Computed values

[r²SCAN] AgAuZn5 in P4/mmm: g(EF) = 0.27 per eV per atom
[r²SCAN] La5Sn3C in P63/mcm: electric field gradient Vzz at Sn = 16.4 ×10²¹ V/m², EFG asymmetry parameter η at the Sn site = 0.41, electric field gradient Vzz at C = -0.88 ×10²¹ V/m², EFG asymmetry parameter η at the C site = 0.00
[r²SCAN] STi in Pnma (remark: metallic, and in good metals electrons carry most of the heat): Pugh's ratio B/G = 1.62, longitudinal acoustic velocity = 7.41 km/s, vt = 4.31 km/s, Debye-averaged speed of sound = 4.78 km/s, Debye temperature (ΘD) = 575 K, lower limit of lattice thermal conductivity = 1.5 W/m·K
[r²SCAN] LaNiPtAl2 in P4/nmm: platinum 5d occupation number per atom = 9.0, mean energy of the filled platinum 5d states measured from the Fermi level = -3.82 eV, aluminum 3p occupation number per atom = 2.2, mean energy of the filled aluminum 3p states measured from the Fermi level = -3.08 eV
[r²SCAN+U] O6Sr2VW in C2/m: E above hull = 0.0 meV per atom, density = 6.82 g/cc
[r²SCAN] Ag3Pd4Sc in I4/mmm: mean atomic volume = 16.2 Å³ per atom
[r²SCAN] Ge2La6MnS14 in P3: CBM effective mass = 1.40 m_e
[r²SCAN+U] B2FeMnO6 in P-1: manganese 3d occupation number per atom = 4.9, occupied Mn 3d band center relative to the valence band maximum = -3.90 eV, iron 3d occupation number per atom = 5.6, occupied Fe 3d band center relative to the valence band maximum = -6.52 eV, boron 2p occupation number per atom = 1.0, occupied B 2p band center relative to the valence band maximum = -5.65 eV
[r²SCAN] FeP4Ru in P2/m: bulk modulus B = 192 GPa
[r²SCAN] Ni2RhZn6 in P-3m1: shortest Rh–Zn bond length = 2.49 Å, shortest Ni–Zn bond length = 2.50 Å
[r²SCAN+U] Ca2O6TiW in P21/c: ⟨q_Bader⟩(Ca) = 1.60 e, ⟨q_Bader⟩(Ti) = 2.35 e, ⟨q_Bader⟩(W) = 2.51 e, ⟨q_Bader⟩(O) = -1.34 e
[HSE] F8Sn2W in C2/m: calculated minimum direct energy gap = 2.01 eV
[r²SCAN] Mg3Pt2AuGa3 in P-62m: mean atomic volume = 16.9 Å³ per atom
[r²SCAN] Ca3Pd4Si4 in Immm: formation energy = -0.81 eV per atom
[r²SCAN+U] spinel Co2O4Zn: mean atomic volume = 9.4 Å³ per atom
[r²SCAN] Hf2N2O in P1: me* at 22° from [10−1] = 0.64 m_e, me* at 21° from [101] = 0.68 m_e, electron effective mass me* (22° off the b-axis) = 0.75 m_e